First-principles data

clean (10-10) surface of AlN, surface Al atom (bonded to 3 N, and to W of the adsorbate; 0.1 Å above the adsorbate-free surface's top heavy atom) beside reacted W(CO)6 (split into C6O5W (on Al and N) and O (on Al)), adsorption density 1.08 nm⁻²; r2SCAN ΔSCF on r2SCAN+rVV10 geometries (remark: its lab check passed, but had no case like this; its calibration, in a metal, may not carry over; other products may be lower); E_B(Al 2p3/2) (adsorbate-free surface E_vac = 0, calibrated to one experimental line) 78.66 eV
amorphous Al2O3 bearing 7.2 fluorine atoms per square nanometer, surface Al atom (bonded to F and 2 O, and to C of the adsorbate; 1.1 Å below the adsorbate-free surface's top heavy atom) beside reacted CF2 (split into CF (on Al and O) and F (on Al)), adsorption density 0.90 nm⁻²; PBEsol ΔSCF on r2SCAN+rVV10 geometries (remark: its lab check passed, but had no case like this; one small patch, and a learned potential made the glass; the surface is metastable, as it has a lower form; its calibration, in a metal, may not carry over; other products may be lower); E_B(Al 2p3/2) (adsorbate-free surface E_vac = 0, calibrated to one experimental line) 80.33 eV
clean (111) surface of aluminum, surface Al atom (bonded to 8 Al, and to W of the adsorbate; 0.2 Å below the adsorbate-free surface's top heavy atom) beside the adsorbed product of the step WF6 → WF5* + F*, adsorption density 0.91 nm⁻²; RPBE ΔSCF on r2SCAN+rVV10 geometries (remark: its lab check passed, but had no case like this; the product may have lower forms); Al 2p3/2 binding energy (referenced to the Fermi level, calibrated to one measured line) 72.23 eV; Al 2p3/2 binding energy shift relative to the substrate peak -0.42 eV